Calculated properties

* KTlCl2 (space group P4/mmm), Rb substituting for K, 1 in 8: DD-r²SCANH computed widest gap near the Fermi level 3.879 eV, computed gap between filled and empty levels 3.879 eV